Computed values

According to DFT-HSE06, MnPd3Ni12 (P4/mmm) has a calculated band gap of 0.00 eV. At the DFT-r2SCAN level, Zn4Si3GeO12 (P-1) shows a calculated band gap of 4.01 eV.